Simulation summary

When a (100) slab of B19 PtNb (4.6-Å-thick slab) is calculated with PBEsol+DMFT, the largest paramagnetic-state d-shell local moment at long times is 0.276 μB, the maximum instantaneous local moment of a d shell is 1.771 μB and the mass enhancement m*/m is 1.161.

We ran PBEsol+DMFT on Heusler AlCo2Nb and found that its largest paramagnetic-state d-shell local moment at long times is 0.570 μB and its maximum instantaneous local moment of a d shell is 1.708 μB.

When La2Ni2SbP (P-6m2) is calculated with PBEsol+DMFT, the largest paramagnetic-state d-shell local moment at long times is 0.060 μB and the maximum instantaneous local moment of a d shell is 0.999 μB.

We ran PBEsol+DMFT on the (001) surface of CoPd2 (Immm) (12.1 Å film) and found that its largest paramagnetic-state d-shell local moment at long times is 1.906 μB and its maximum instantaneous local moment of a d shell is 2.013 μB.

We ran PBEsol+DMFT on a (001) slab of NiIr2 (I4/mmm) (5.4-Å-thick slab) and found that its largest paramagnetic-state d-shell local moment at long times is 0.143 μB, its maximum instantaneous local moment of a d shell is 1.082 μB and its mass enhancement m*/m is 1.103.

When a substitutional Au impurity at the Si site in Heusler Co2MnSi (12.5% Au doping) is calculated with PBEsol+DMFT, the largest paramagnetic-state d-shell local moment at long times is 3.346 μB and the maximum instantaneous local moment of a d shell is 3.538 μB.

We ran PBEsol+DMFT on a neutral Nb vacancy (next to 3 Mo, 6 Nb, 1 Ta and 4 W) in TaNb3W3Mo (R3m) (32-atom cell) and found that its largest paramagnetic-state d-shell local moment at long times is 0.139 μB and its maximum instantaneous local moment of a d shell is 1.753 μB.

We ran PBEsol+DMFT on CoTaTe5 (Cmcm) and found that its largest paramagnetic-state d-shell local moment at long times is 0.124 μB, its maximum instantaneous local moment of a d shell is 1.320 μB and its mass enhancement m*/m is 1.105.

When a (100) slab of IrFe7 (I4/mmm) (6.0-Å-thick slab) is calculated with PBEsol+DMFT, the largest paramagnetic-state d-shell local moment at long times is 2.597 μB and the maximum instantaneous local moment of a d shell is 2.803 μB.

When a substitutional Mn impurity at the Co site (next to 6 Co and 6 Cu) in Cu3NiCo4 (R-3m) (1-in-16 replacement) is calculated with PBEsol+DMFT, the largest paramagnetic-state d-shell local moment at long times is 3.391 μB and the maximum instantaneous local moment of a d shell is 3.581 μB.

We ran PBEsol+DMFT on a substitutional Ni impurity at the Ti site in Co7Ti4Ge6 (Im-3m) (25% Ni doping) and found that its largest paramagnetic-state d-shell local moment at long times is 0.136 μB and its maximum instantaneous local moment of a d shell is 1.601 μB.

When Sb substituting for Ge (9-fold site) in FeCo2Ge2 (Pmma) (12.5% Sb) is calculated with PBEsol+DMFT, the largest paramagnetic-state d-shell local moment at long times is 2.029 μB and the maximum instantaneous local moment of a d shell is 2.418 μB.